Relaxed structures from a DFT study of the O vacancy at the threading edge (a-type) dislocation in ZnO (P63mc)

They can include metastable forms and reference structures, such as a clean host or a free molecule. Learned potentials proposed many of the starting structures, and made any amorphous part.

The defect in the dipole's cell (O339Zn340, charge +2), relaxed in r2SCAN:
679
Lattice="27.3351 0 0 1.646 28.0585 -0.0001 0 0 10.4225" pbc="T T T"
Zn 22.865 0.179 0.009
Zn 26.254 0.219 0.001
Zn 19.49 0.263 0.01
Zn 16.046 0.463 0.002
Zn 24.531 14.043 0.009
Zn 21.469 14.183 0.004
Zn 23.033 16.936 0.026
Zn 25.961 17.048 0.008
Zn 20.09 17.335 0.002
Zn 1.614 17.351 0.015
Zn 17.062 17.536 0.013
Zn 4.636 17.568 0.002
Zn 13.993 17.689 0.002
Zn 18.743 20.343 0.039
Zn 2.925 20.363 0.01
Zn 6.063 20.479 0.003
Zn 9.257 20.544 -0.001
Zn 12.462 20.54 0.003
Zn 15.636 20.467 0.018
Zn 28.084 22.928 0.017
Zn 4.169 23.129 0.007
Zn 17.487 23.154 0.031
Zn 14.184 23.259 0.009
Zn 22.833 25.519 0.039
Zn 26.218 25.523 0.023
Zn 2.336 25.69 0.008
Zn 19.348 25.77 0.027
Zn 15.938 25.926 0.012
Zn 12.562 26.007 -0.001
Zn 21.854 20.108 0.074
Zn 27.189 20.173 0.076
Zn 24.623 22.738 0.095
Zn 20.658 23.081 0.171
O 3.527 8.655 1.949
O 15.182 8.839 1.948
O 6.558 8.899 1.937
O 12.328 9.211 1.933
O 9.392 9.281 1.917
O 4.817 11.722 1.947
O 7.772 12.015 1.933
O 13.955 11.959 1.942
O 10.882 12.121 1.939
O 6.203 14.793 1.95
O 9.302 14.926 1.949
O 22.863 0.135 1.999
O 19.491 0.212 2.002
O 26.243 0.173 1.992
O 2.354 0.331 1.982
O 16.064 0.414 1.995
O 5.81 0.523 1.979
O 12.633 0.623 1.99
O 9.237 0.661 1.985
O 0.603 2.927 1.973
O 21.188 2.889 1.981
O 24.552 2.863 1.978
O 17.808 3.005 1.981
O 4.036 3.084 1.97
O 14.379 3.222 1.982
O 7.493 3.302 1.977
O 10.934 3.455 1.993
O 22.89 5.608 1.968
O 26.221 5.618 1.964
O 2.241 5.714 1.96
O 19.56 5.683 1.968
O 16.2 5.841 1.968
O 5.642 5.902 1.959
O 12.764 6.128 1.977
O 9.112 6.223 1.977
O 24.543 8.408 1.959
O 21.36 8.458 1.96
O 27.729 8.476 1.954
O 18.226 8.616 1.957
O 22.981 11.258 1.96
O 26.087 11.267 1.958
O 19.914 11.427 1.96
O 1.813 11.46 1.953
O 16.908 11.679 1.955
O 24.527 14.055 1.962
O 21.495 14.213 1.965
O 27.55 14.245 1.959
O 18.516 14.527 1.967
O 3.199 14.556 1.963
O 15.515 14.753 1.957
O 12.444 14.911 1.952
O 23.067 16.966 1.989
O 25.96 17.006 1.972
O 1.565 17.385 1.987
O 20.14 17.369 1.979
O 4.604 17.589 1.967
O 17.105 17.565 1.978
O 7.712 17.719 1.96
O 14.018 17.704 1.966
O 10.869 17.758 1.96
O 22.021 20.154 2.034
O 27.016 20.156 2.044
O 2.87 20.363 1.978
O 18.828 20.362 2.004
O 6.042 20.475 1.97
O 9.256 20.539 1.967
O 12.479 20.538 1.971
O 15.679 20.472 1.985
O 28.049 22.887 2.013
O 4.154 23.102 1.99
O 17.569 23.121 2.012
O 7.529 23.228 1.978
O 14.211 23.241 1.989
O 10.874 23.276 1.978
O 22.827 25.462 2.034
O 26.196 25.458 2.02
O 2.321 25.646 1.997
O 19.393 25.677 2.014
O 5.773 25.837 1.984
O 15.96 25.891 1.999
O 9.187 25.966 1.981
O 12.571 25.985 1.987
O 24.53 22.609 2.096
O 20.981 22.889 2.057
Zn 22.866 2.033 2.602
Zn 19.472 2.115 2.603
Zn 26.261 2.07 2.597
Zn 2.358 2.221 2.592
Zn 16.043 2.314 2.6
Zn 5.813 2.413 2.591
Zn 12.604 2.525 2.597
Zn 9.243 2.559 2.594
Zn 24.559 4.742 2.593
Zn 0.586 4.807 2.588
Zn 21.208 4.77 2.595
Zn 17.844 4.888 2.592
Zn 3.983 4.96 2.584
Zn 14.426 5.102 2.592
Zn 7.434 5.179 2.588
Zn 10.927 5.362 2.594
Zn 19.744 7.541 2.596
Zn 22.938 7.472 2.597
Zn 26.157 7.482 2.593
Zn 2.018 7.569 2.589
Zn 5.135 7.717 2.583
Zn 16.622 7.673 2.591
Zn 8.131 7.921 2.583
Zn 13.601 7.861 2.588
Zn 21.392 10.305 2.602
Zn 24.538 10.254 2.601
Zn 27.683 10.322 2.597
Zn 3.414 10.504 2.588
Zn 18.317 10.467 2.595
Zn 6.412 10.745 2.576
Zn 15.317 10.691 2.583
Zn 12.369 11.044 2.595
Zn 9.354 11.103 2.588
Zn 22.958 13.082 2.614
Zn 26.106 13.091 2.611
Zn 1.827 13.298 2.595
Zn 19.886 13.265 2.601
Zn 16.916 13.532 2.592
Zn 4.804 13.573 2.586
Zn 13.921 13.799 2.594
Zn 7.798 13.851 2.59
Zn 10.867 13.954 2.597
Zn 24.533 15.84 2.631
Zn 21.423 16.023 2.603
Zn 27.602 16.056 2.602
Zn 3.192 16.404 2.608
Zn 18.518 16.376 2.611
Zn 6.213 16.639 2.596
Zn 15.499 16.599 2.603
Zn 9.304 16.772 2.597
Zn 12.422 16.756 2.6
Zn 1.454 19.238 2.613
Zn 20.242 19.216 2.614
Zn 4.512 19.443 2.602
Zn 17.189 19.414 2.62
Zn 7.672 19.575 2.597
Zn 10.864 19.614 2.598
Zn 14.049 19.558 2.605
Zn 2.506 22.205 2.612
Zn 5.88 22.337 2.598
Zn 15.842 22.33 2.618
Zn 9.213 22.405 2.597
Zn 12.527 22.402 2.603
Zn 24.518 24.593 2.642
Zn 27.984 24.787 2.614
Zn 4.102 24.983 2.605
Zn 17.611 25.007 2.628
Zn 7.514 25.106 2.599
Zn 14.234 25.118 2.611
Zn 10.88 25.151 2.602
Zn 22.809 27.392 2.62
Zn 26.21 27.377 2.615
Zn 2.32 27.542 2.604
Zn 19.372 27.589 2.62
Zn 5.776 27.724 2.597
Zn 15.94 27.786 2.608
Zn 9.199 27.853 2.596
Zn 12.567 27.871 2.603
Zn 22.95 18.67 2.719
Zn 26.077 18.693 2.744
Zn 22.674 21.958 2.66
Zn 26.402 21.97 2.672
Zn 19.175 22.183 2.685
Zn 21.056 24.815 2.668
Zn 10.835 8.373 2.761
O 5.125 7.718 4.544
O 8.11 7.916 4.535
O 13.606 7.857 4.546
O 6.418 10.746 4.542
O 12.346 10.987 4.546
O 9.371 11.057 4.535
O 7.815 13.832 4.548
O 22.864 2.046 4.59
O 19.473 2.126 4.592
O 26.257 2.087 4.585
O 2.353 2.242 4.579
O 16.047 2.325 4.59
O 5.811 2.43 4.581
O 12.613 2.521 4.592
O 9.241 2.556 4.588
O 0.58 4.827 4.569
O 21.21 4.785 4.576
O 24.556 4.76 4.573
O 17.849 4.902 4.576
O 3.976 4.978 4.566
O 14.428 5.115 4.58
O 7.438 5.196 4.575
O 10.937 5.32 4.595
O 22.938 7.487 4.564
O 26.151 7.498 4.561
O 2.008 7.579 4.553
O 19.749 7.551 4.562
O 16.627 7.675 4.555
O 10.818 8.055 4.597
O 21.392 10.319 4.564
O 24.536 10.274 4.564
O 27.68 10.334 4.559
O 3.416 10.501 4.553
O 18.314 10.466 4.56
O 15.308 10.686 4.552
O 22.957 13.114 4.572
O 26.104 13.122 4.57
O 1.833 13.301 4.56
O 19.881 13.272 4.565
O 16.902 13.522 4.562
O 4.817 13.565 4.556
O 13.903 13.776 4.556
O 10.866 13.929 4.551
O 24.533 15.902 4.575
O 21.431 16.06 4.56
O 27.6 16.085 4.561
O 3.2 16.394 4.577
O 18.509 16.366 4.581
O 6.224 16.626 4.563
O 15.49 16.586 4.571
O 12.418 16.743 4.563
O 9.309 16.76 4.561
O 23.106 18.809 4.61
O 25.927 18.824 4.634
O 1.443 19.214 4.578
O 20.253 19.193 4.576
O 4.513 19.43 4.577
O 17.197 19.404 4.593
O 7.673 19.568 4.571
O 10.867 19.609 4.571
O 14.053 19.55 4.578
O 2.485 22.183 4.611
O 5.87 22.337 4.588
O 15.866 22.328 4.606
O 9.212 22.408 4.582
O 12.536 22.405 4.587
O 24.512 24.586 4.641
O 27.97 24.792 4.611
O 4.089 24.99 4.596
O 17.629 25.002 4.617
O 7.508 25.116 4.587
O 14.245 25.122 4.598
O 10.883 25.159 4.588
O 22.806 27.393 4.615
O 26.206 27.386 4.609
O 2.314 27.56 4.594
O 19.377 27.59 4.611
O 5.771 27.741 4.586
O 15.949 27.789 4.599
O 9.197 27.862 4.586
O 12.572 27.877 4.591
O 22.677 21.905 4.674
O 26.372 21.914 4.676
O 19.235 22.175 4.665
O 21.061 24.788 4.653
Zn 12.723 6.149 5.148
Zn 9.172 6.278 5.134
Zn 22.866 0.179 5.221
Zn 26.251 0.215 5.211
Zn 19.487 0.255 5.22
Zn 2.362 0.37 5.203
Zn 16.053 0.45 5.212
Zn 5.814 0.553 5.199
Zn 12.627 0.639 5.205
Zn 9.235 0.676 5.201
Zn 21.187 2.92 5.204
Zn 24.555 2.894 5.202
Zn 0.607 2.958 5.194
Zn 17.803 3.035 5.199
Zn 4.042 3.112 5.188
Zn 14.37 3.248 5.193
Zn 7.499 3.331 5.186
Zn 10.93 3.44 5.192
Zn 22.889 5.623 5.192
Zn 26.224 5.633 5.188
Zn 2.25 5.724 5.176
Zn 19.553 5.695 5.188
Zn 16.181 5.849 5.171
Zn 5.665 5.91 5.156
Zn 24.544 8.409 5.197
Zn 21.359 8.456 5.198
Zn 27.73 8.47 5.192
Zn 3.526 8.639 5.185
Zn 18.224 8.604 5.193
Zn 15.183 8.826 5.187
Zn 6.544 8.891 5.179
Zn 9.392 9.242 5.187
Zn 12.3 9.158 5.201
Zn 22.977 11.252 5.211
Zn 26.093 11.259 5.208
Zn 1.828 11.439 5.198
Zn 19.9 11.411 5.203
Zn 4.828 11.702 5.187
Zn 16.893 11.657 5.194
Zn 13.933 11.928 5.192
Zn 7.785 11.991 5.185
Zn 10.879 12.098 5.196
Zn 24.529 14.046 5.233
Zn 21.465 14.198 5.217
Zn 27.585 14.223 5.216
Zn 3.233 14.525 5.201
Zn 18.48 14.494 5.206
Zn 15.486 14.727 5.202
Zn 6.229 14.772 5.196
Zn 9.309 14.912 5.198
Zn 12.432 14.895 5.201
Zn 23.02 16.914 5.228
Zn 20.08 17.331 5.237
Zn 1.626 17.353 5.229
Zn 17.065 17.54 5.222
Zn 4.643 17.572 5.213
Zn 7.729 17.711 5.206
Zn 13.997 17.692 5.212
Zn 10.867 17.753 5.206
Zn 21.791 20.184 5.235
Zn 2.925 20.354 5.231
Zn 6.063 20.478 5.212
Zn 9.26 20.544 5.208
Zn 12.471 20.54 5.212
Zn 15.655 20.468 5.225
Zn 4.166 23.127 5.223
Zn 7.533 23.248 5.21
Zn 10.872 23.291 5.21
Zn 14.205 23.255 5.22
Zn 26.21 25.512 5.24
Zn 2.333 25.691 5.221
Zn 19.374 25.724 5.248
Zn 5.779 25.868 5.209
Zn 15.949 25.916 5.223
Zn 9.188 25.987 5.206
Zn 12.566 26.004 5.211
Zn 26.022 16.935 5.262
Zn 27.244 20.199 5.251
Zn 18.78 20.331 5.252
Zn 24.539 22.71 5.263
Zn 20.988 22.938 5.299
Zn 28.085 22.949 5.258
Zn 17.551 23.142 5.252
Zn 22.833 25.523 5.255
Zn 24.508 19.63 5.607
O 6.559 8.897 7.148
O 12.327 9.209 7.144
O 9.393 9.279 7.128
O 7.773 12.012 7.143
O 10.882 12.119 7.149
O 22.863 0.145 7.211
O 19.492 0.22 7.212
O 26.246 0.181 7.202
O 2.356 0.335 7.193
O 16.063 0.418 7.205
O 5.81 0.524 7.19
O 12.633 0.623 7.202
O 9.237 0.661 7.196
O 0.604 2.93 7.184
O 21.189 2.894 7.192
O 24.553 2.868 7.189
O 17.808 3.008 7.192
O 4.037 3.085 7.181
O 14.378 3.223 7.193
O 7.493 3.302 7.188
O 10.934 3.455 7.204
O 22.89 5.611 7.178
O 26.221 5.621 7.175
O 2.241 5.716 7.171
O 19.559 5.685 7.179
O 16.199 5.84 7.178
O 5.643 5.902 7.17
O 12.763 6.127 7.188
O 9.112 6.222 7.188
O 24.544 8.412 7.17
O 21.361 8.46 7.171
O 27.728 8.478 7.165
O 18.225 8.614 7.167
O 3.528 8.653 7.16
O 15.18 8.837 7.159
O 22.982 11.264 7.172
O 26.087 11.274 7.169
O 19.911 11.422 7.17
O 1.816 11.456 7.165
O 4.819 11.717 7.157
O 16.905 11.674 7.165
O 13.953 11.957 7.152
O 24.528 14.074 7.181
O 21.479 14.205 7.174
O 27.565 14.244 7.175
O 3.209 14.545 7.171
O 18.504 14.515 7.178
O 15.51 14.748 7.168
O 6.208 14.789 7.161
O 9.303 14.924 7.16
O 12.442 14.909 7.162
O 23.022 16.912 7.159
O 26.005 16.967 7.197
O 1.596 17.371 7.199
O 20.106 17.353 7.208
O 4.623 17.583 7.178
O 17.086 17.558 7.187
O 7.719 17.718 7.17
O 14.009 17.702 7.176
O 10.869 17.758 7.17
O 21.781 20.152 7.186
O 27.235 20.174 7.204
O 2.925 20.357 7.193
O 18.769 20.35 7.213
O 6.063 20.478 7.179
O 9.261 20.541 7.176
O 12.472 20.54 7.18
O 15.655 20.472 7.191
O 24.55 22.678 7.248
O 28.063 22.911 7.236
O 4.157 23.105 7.201
O 17.571 23.122 7.23
O 7.53 23.231 7.19
O 14.211 23.243 7.2
O 10.874 23.278 7.189
O 26.202 25.477 7.234
O 2.322 25.653 7.209
O 19.395 25.681 7.238
O 5.773 25.838 7.195
O 15.962 25.891 7.212
O 9.187 25.967 7.192
O 12.571 25.986 7.198
O 21.028 22.886 7.292
O 22.834 25.483 7.25
O 24.487 19.818 7.457
Zn 22.865 2.04 7.813
Zn 19.472 2.12 7.813
Zn 26.262 2.075 7.808
Zn 2.358 2.223 7.804
Zn 16.042 2.316 7.809
Zn 5.813 2.414 7.802
Zn 12.605 2.525 7.807
Zn 9.243 2.559 7.805
Zn 24.559 4.746 7.804
Zn 0.586 4.809 7.8
Zn 21.208 4.774 7.806
Zn 17.844 4.89 7.803
Zn 3.983 4.961 7.795
Zn 14.426 5.102 7.802
Zn 7.434 5.178 7.799
Zn 10.927 5.362 7.805
Zn 19.744 7.543 7.807
Zn 22.939 7.476 7.807
Zn 26.157 7.485 7.805
Zn 2.017 7.57 7.8
Zn 5.136 7.716 7.795
Zn 16.621 7.672 7.802
Zn 8.132 7.919 7.794
Zn 13.601 7.859 7.8
Zn 21.393 10.308 7.812
Zn 24.539 10.26 7.812
Zn 27.681 10.325 7.808
Zn 3.417 10.501 7.8
Zn 18.315 10.464 7.807
Zn 6.415 10.742 7.788
Zn 15.314 10.687 7.795
Zn 12.367 11.041 7.806
Zn 9.355 11.1 7.799
Zn 22.958 13.094 7.82
Zn 26.105 13.104 7.819
Zn 1.835 13.293 7.811
Zn 19.879 13.258 7.814
Zn 16.906 13.525 7.805
Zn 4.812 13.566 7.798
Zn 7.803 13.847 7.801
Zn 13.916 13.795 7.805
Zn 10.867 13.951 7.809
Zn 21.408 16.015 7.842
Zn 27.625 16.053 7.849
Zn 3.214 16.392 7.815
Zn 18.492 16.361 7.823
Zn 6.226 16.632 7.809
Zn 15.485 16.592 7.815
Zn 9.307 16.769 7.809
Zn 12.417 16.753 7.811
Zn 22.88 18.679 7.822
Zn 4.548 19.435 7.819
Zn 17.153 19.407 7.833
Zn 7.684 19.574 7.81
Zn 10.864 19.614 7.81
Zn 14.035 19.556 7.817
Zn 22.723 21.855 7.78
Zn 26.398 21.918 7.796
Zn 2.505 22.191 7.813
Zn 19.221 22.179 7.808
Zn 5.881 22.337 7.807
Zn 15.847 22.328 7.817
Zn 9.214 22.407 7.807
Zn 12.528 22.404 7.811
Zn 24.522 24.591 7.848
Zn 21.064 24.791 7.843
Zn 27.982 24.797 7.835
Zn 4.1 24.983 7.816
Zn 17.615 25.005 7.835
Zn 7.513 25.108 7.809
Zn 14.235 25.118 7.82
Zn 10.88 25.153 7.812
Zn 22.809 27.4 7.833
Zn 26.21 27.388 7.824
Zn 2.321 27.547 7.815
Zn 19.374 27.593 7.819
Zn 5.776 27.725 7.808
Zn 15.941 27.787 7.816
Zn 9.199 27.854 7.807
Zn 12.568 27.872 7.813
Zn 24.522 15.876 7.856
Zn 26.111 18.741 7.86
Zn 1.515 19.22 7.863
Zn 20.178 19.204 7.873
Zn 10.835 8.37 7.973
Zn 24.418 20.101 9.545
O 8.11 7.917 9.746
O 9.37 11.057 9.746
O 22.863 2.046 9.803
O 19.474 2.131 9.804
O 26.258 2.09 9.796
O 2.353 2.243 9.791
O 16.045 2.334 9.8
O 5.811 2.431 9.792
O 12.611 2.524 9.803
O 9.24 2.558 9.799
O 0.581 4.827 9.78
O 21.21 4.787 9.787
O 24.556 4.76 9.785
O 17.849 4.904 9.787
O 3.976 4.979 9.778
O 14.427 5.118 9.791
O 7.437 5.197 9.787
O 10.936 5.321 9.806
O 22.938 7.487 9.775
O 26.152 7.497 9.772
O 2.009 7.58 9.765
O 19.748 7.55 9.773
O 5.123 7.72 9.756
O 16.626 7.675 9.766
O 13.605 7.858 9.758
O 10.818 8.056 9.81
O 21.391 10.316 9.775
O 24.538 10.271 9.775
O 27.681 10.333 9.771
O 3.412 10.505 9.765
O 18.312 10.464 9.772
O 6.416 10.747 9.754
O 15.308 10.687 9.764
O 12.345 10.987 9.757
O 22.959 13.105 9.78
O 26.106 13.116 9.778
O 1.821 13.313 9.776
O 19.878 13.266 9.779
O 16.903 13.524 9.776
O 4.812 13.566 9.768
O 7.813 13.832 9.76
O 13.902 13.775 9.767
O 10.865 13.929 9.763
O 24.531 15.894 9.802
O 21.435 16.042 9.8
O 27.554 16.116 9.807
O 3.189 16.394 9.787
O 18.508 16.368 9.794
O 6.219 16.625 9.776
O 15.486 16.584 9.784
O 12.414 16.741 9.775
O 9.306 16.758 9.773
O 23.019 18.721 9.773
O 25.885 18.895 9.822
O 1.429 19.223 9.838
O 4.512 19.428 9.795
O 17.174 19.4 9.809
O 14.041 19.547 9.792
O 7.671 19.567 9.784
O 10.861 19.607 9.784
O 23.116 21.575 9.772
O 26.388 21.898 9.839
O 2.495 22.188 9.816
O 19.155 22.174 9.824
O 5.871 22.336 9.799
O 15.833 22.322 9.81
O 9.209 22.407 9.793
O 12.524 22.403 9.796
O 27.972 24.789 9.834
O 4.091 24.993 9.808
O 17.621 25.011 9.831
O 7.508 25.117 9.798
O 14.239 25.125 9.809
O 10.881 25.16 9.799
O 22.804 27.39 9.832
O 26.207 27.393 9.821
O 2.314 27.56 9.806
O 19.375 27.616 9.815
O 5.771 27.743 9.798
O 15.947 27.796 9.809
O 9.197 27.864 9.797
O 12.57 27.88 9.802
O 20.235 19.23 9.851
O 24.518 24.589 9.868
O 21.052 24.796 9.855
Zn 9.171 6.278 10.345
Zn 2.363 0.37 10.414
Zn 5.814 0.555 10.411
Zn 12.623 0.643 10.417
Zn 9.233 0.678 10.412
Zn 21.189 2.923 10.416
Zn 24.555 2.894 10.413
Zn 0.608 2.959 10.406
Zn 17.803 3.038 10.41
Zn 4.042 3.113 10.4
Zn 7.498 3.332 10.398
Zn 14.368 3.252 10.404
Zn 10.928 3.441 10.403
Zn 22.89 5.623 10.404
Zn 26.225 5.632 10.399
Zn 2.251 5.725 10.387
Zn 19.553 5.695 10.399
Zn 16.181 5.85 10.383
Zn 5.665 5.911 10.367
Zn 12.722 6.151 10.36
Zn 24.544 8.406 10.409
Zn 21.359 8.453 10.409
Zn 27.73 8.47 10.403
Zn 3.525 8.642 10.396
Zn 18.223 8.603 10.405
Zn 15.183 8.826 10.399
Zn 6.543 8.891 10.391
Zn 9.391 9.242 10.399
Zn 12.3 9.159 10.413
Zn 22.978 11.246 10.421
Zn 26.094 11.258 10.418
Zn 1.823 11.447 10.408
Zn 19.899 11.405 10.416
Zn 4.827 11.702 10.4
Zn 16.893 11.657 10.406
Zn 13.932 11.928 10.404
Zn 7.784 11.991 10.398
Zn 10.878 12.097 10.408
Zn 27.566 14.244 10.419
Zn 3.229 14.525 10.415
Zn 18.484 14.496 10.417
Zn 15.485 14.725 10.415
Zn 6.227 14.77 10.409
Zn 9.308 14.911 10.411
Zn 12.43 14.893 10.414
Zn 7.725 17.709 10.418
Zn 10.864 17.75 10.419
Zn 7.532 23.248 10.421
Zn 10.866 23.292 10.421
Zn 5.78 25.87 10.42
Zn 9.186 25.989 10.417
